DFT results

We ran r2SCAN-L on Hf2Zr2CN3 [P4/mmm] and found that its formation energy is -1.70 eV per atom.
When In$_{3}$PdCu$_{2}$Y$_{3}$ [P$\bar{6}$2m, No. 189] is calculated with r2SCAN+D3(BJ), the density of states within about 0.4 eV of the Fermi level is 0.526 states/eV per atom.